First-principles data

Q: What does DD-RSH-CAM give for KTlGeCl5Br (#44)?
A: The calculated band gap is 4.0 eV.

Q: What does HSE06 give for Rb2Na2ZrS3Se (P1)?
A: The calculated smallest direct gap is 4.015 eV.

Task: estimate the Tersoff (force field) result for 4H-Ge (-0.8% uniaxial strain along [11-20]).
Answer: lowest optical phonon at the zone centre (negative if imaginary) 75.50 cm⁻¹

Task: estimate the OFR2 result for Ni2AlSi2 (#164).
Answer: calculated band gap 0.0 eV

Task: estimate the HSE06 result for Pt5Ni (Amm2).
Answer: density of states within about 0.4 eV of the Fermi level 0.645 states/eV per atom, spin polarisation near the Fermi level -40.49 % and largest spin moment on one atom 1.473 μB

Task: estimate the PBEsol result for TaZnSi2 (#123).
Answer: formation energy 0.0 eV/atom

Q: What does rVV10 give for TaWSe2Te2 (#156)?
A: The volume is 25 Å³/atom.

Q: What does MS-PBEl give for NbMo2Ru (#40)?
A: The density of states within about 0.2 eV of the Fermi level is 0.944 states/eV per atom.

Q: What does PBEsol give for AuSn (#11)?
A: The density of states within about 0.2 eV of the Fermi level is 0.410 states/eV per atom, the mean Fermi velocity is 9.704 10⁵ m/s, the Drude plasma energy (mean over directions) is 8.210 eV and the resistivity times mean free path, ρλ (mean over directions) is 8.818 10⁻¹⁶ Ω m².

Q: What does HSE06 give for HfZn3 (#123)?
A: The formation energy is -0.1 eV/atom.

Q: What does SevenNet-0 (machine-learned potential) give for Na2HgSnSe3S (#1)?
A: The shear modulus (Hill average) is 6.04 GPa, the Young's modulus (Hill average) is 16.73 GPa, the highest zone-centre vibration of the computed cell is 309.4 cm⁻¹, the energy of mixing from Na2HgSnSe4 and Na2HgSnS4 in the I-4 structure is 0.401 meV/atom, the Poisson's ratio (Hill average) is 0.386 and the longitudinal speed of sound in a polycrystal is 2.766 km/s.

Task: estimate the HSE06 result for MgTiCuZn (#216) (at 20 GPa) (remark: without LO-TO splitting).
Answer: highest zone-center phonon 354 cm-1